DFT results

1. Sc3PdAu2In3 in P-62m: DFT-r2SCAN principal component of the electric field gradient at the gold site 25.6 ×10²¹ V/m², (Vxx − Vyy)/Vzz at the Au site 0.00, magnitude of CQ(Au) 339 MHz, highest NQR transition frequency for Au 169 MHz
2. AuB₅Pt₈ in No. 12: DFT-r2SCAN principal component of the electric field gradient at the gold site -15.7 ×10²¹ V/m², (Vxx − Vyy)/Vzz at the Au site 0.42, magnitude of CQ(Au) 207 MHz, highest NQR transition frequency for Au 107 MHz
3. MgPaRb₂S₄ in No. 10: r²SCAN+rVV10 principal component of the electric field gradient at the magnesium site -0.35 ×10²¹ V/m², (Vxx − Vyy)/Vzz at the Mg site 0.65, magnitude of CQ(Mg) 1.68 MHz, highest NQR transition frequency for Mg 0.471 MHz
4. Co5Ir in Amm2: DFT-r2SCAN principal component of the electric field gradient at the iridium site 5.61 ×10²¹ V/m², (Vxx − Vyy)/Vzz at the Ir site 0.66, magnitude of CQ(Ir) 111 MHz, highest NQR transition frequency for Ir 59.2 MHz
5. Al₃Au₂Mg₂ in No. 12: DFT-r2SCAN principal component of the electric field gradient at the gold site -10.7 ×10²¹ V/m², (Vxx − Vyy)/Vzz at the Au site 0.17
6. BaAuIn2 in Cmcm: DFT-r2SCAN principal component of the electric field gradient at the gold site 9.47 ×10²¹ V/m², (Vxx − Vyy)/Vzz at the Au site 0.67
7. H₂NpO₆P₂ in No. 164: r²SCAN+rVV10 principal component of the electric field gradient at the oxygen site 8.70 ×10²¹ V/m², (Vxx − Vyy)/Vzz at the O site 0.07, magnitude of CQ(O) 5.39 MHz, highest NQR transition frequency for O 1.61 MHz
8. WMnRhIr in Pmmm: DFT-r2SCAN principal component of the electric field gradient at the tungsten site 2.64 ×10²¹ V/m², (Vxx − Vyy)/Vzz at the W site 0.32, (Vxx − Vyy)/Vzz at the Mn site 0.04
9. LaAuSn in P63/mmc: DFT-r2SCAN principal component of the electric field gradient at the lanthanum site 0.20 ×10²¹ V/m², magnitude of CQ(La) 0.996 MHz, highest NQR transition frequency for La 0.213 MHz, principal component of the electric field gradient at the gold site 36.6 ×10²¹ V/m², (Vxx − Vyy)/Vzz at the Au site 0.00
10. Ga₇Pt₂Y₃ in No. 65: DFT-r2SCAN principal component of the electric field gradient at the platinum site -8.19 ×10²¹ V/m², (Vxx − Vyy)/Vzz at the Pt site 0.27
11. AuBr₄Li in No. 14: r²SCAN+rVV10 principal component of the electric field gradient at the gold site -3.07 ×10²¹ V/m², (Vxx − Vyy)/Vzz at the Au site 0.62
12. LaPd₂PtSi in No. 99: DFT-r2SCAN principal component of the electric field gradient at the lanthanum site 1.97 ×10²¹ V/m², magnitude of CQ(La) 9.82 MHz, highest NQR transition frequency for La 2.10 MHz, (Vxx − Vyy)/Vzz at the Pd site 0.38
13. HgNa₆O₄ in No. 186: DFT-r2SCAN principal component of the electric field gradient at the mercury site -11.1 ×10²¹ V/m², (Vxx − Vyy)/Vzz at the Hg site 0.00, magnitude of CQ(Hg) 104 MHz, highest NQR transition frequency for Hg 52.2 MHz
14. MgPtSn₂ in No. 11: DFT-r2SCAN principal component of the electric field gradient at the platinum site 1.87 ×10²¹ V/m², (Vxx − Vyy)/Vzz at the Pt site 0.41
15. C₆Cs₂LiMnN₆ in No. 12: DFT-r2SCAN principal component of the electric field gradient at the cesium site -2.14 ×10²¹ V/m², (Vxx − Vyy)/Vzz at the Cs site 0.10, magnitude of CQ(Cs) 0.178 MHz, highest NQR transition frequency for Cs 0.038 MHz, principal component of the electric field gradient at the lithium site -0.027 ×10²¹ V/m², (Vxx − Vyy)/Vzz at the Li site 0.12
16. TiRhPtIn in I-4m2: DFT-r2SCAN principal component of the electric field gradient at the platinum site -1.75 ×10²¹ V/m², (Vxx − Vyy)/Vzz at the Pt site 0.00
17. Cs₂Hg₂I₄Sn in No. 139: r²SCAN+rVV10 principal component of the electric field gradient at the mercury site -13.6 ×10²¹ V/m², (Vxx − Vyy)/Vzz at the Hg site 0.00
18. AuSb₂ (gold diantimonide) in No. 63: r²SCAN+rVV10 principal component of the electric field gradient at the gold site 12.6 ×10²¹ V/m², (Vxx − Vyy)/Vzz at the Au site 0.38, magnitude of CQ(Au) 167 MHz, highest NQR transition frequency for Au 85.5 MHz
19. Ti3Au2Zn4 in C2/m: DFT-r2SCAN principal component of the electric field gradient at the gold site 21.1 ×10²¹ V/m², (Vxx − Vyy)/Vzz at the Au site 0.11, magnitude of CQ(Au) 279 MHz, highest NQR transition frequency for Au 140 MHz
20. AuCa₄Pt in No. 123: DFT-r2SCAN principal component of the electric field gradient at the gold site -3.11 ×10²¹ V/m², (Vxx − Vyy)/Vzz at the Au site 0.00, magnitude of CQ(Au) 41.1 MHz, highest NQR transition frequency for Au 20.5 MHz
21. IrSe₈Ti₃ in No. 166: r²SCAN+rVV10 principal component of the electric field gradient at the iridium site -15.0 ×10²¹ V/m², (Vxx − Vyy)/Vzz at the Ir site 0.00
22. Br₅HgKMn in No. 15: r²SCAN+U+rVV10 principal component of the electric field gradient at the mercury site -19.3 ×10²¹ V/m², (Vxx − Vyy)/Vzz at the Hg site 0.40
23. Ca₂GaPt₃ in No. 166: DFT-r2SCAN principal component of the electric field gradient at the platinum site -25.1 ×10²¹ V/m², (Vxx − Vyy)/Vzz at the Pt site 0.72
24. PtSrZn₂ in No. 166: DFT-r2SCAN principal component of the electric field gradient at the platinum site 15.4 ×10²¹ V/m², (Vxx − Vyy)/Vzz at the Pt site 0.00